{"formula": "GaN", "case": "Pb replacing Ga (PbGa), charge 0, spin 1/2, about C3v symmetry, nucleus: Pb with 4 N at 2.23 to 2.25 Å, part of the defect, 2.25 Å from the atom with the most spin", "xc": "HSE06", "remark": "the isotropic part lacks core polarization", "principal ²⁰⁷Pb hyperfine value (smallest in size) [MHz]": 25152, "principal ²⁰⁷Pb hyperfine value (middle in size) [MHz]": 25161, "principal ²⁰⁷Pb hyperfine value (largest in size) [MHz]": 25161}